{"compound": "NH2NH on N(CH3)2-precovered Mo(110) (2.7 N(CH3)2/nm²)", "system": "supercell area of 1.12 nm²", "method": "rev-vdW-DF2", "remark": "this method missed its lab check on clean surfaces", "formation energy ΔEf with respect to gaseous NH3 and H2 [eV]": -0.15, "change in E_ads with respect to the pristine surface (positive = less strongly bound) [eV]": 0.23}